Calculations on a vacancy of N in BN (space group F-43m) (charge +2, spin 1/2, about Td symmetry, nucleus: B with 4 N at 1.55 to 1.57 Å, 2.57 Å from the atom with the most spin, mean of 12 alike) with DD-PBE0 on HSE06 geometries yield an isotropic component of the boron-11 hyperfine interaction of 2.51 MHz, an A_dip(¹¹B) (A∥ = A_iso + 2A_dip) of 0.67 MHz and a ∫(ρ↑ − ρ↓) dV over the atom's Voronoi cell of 0.003 electrons.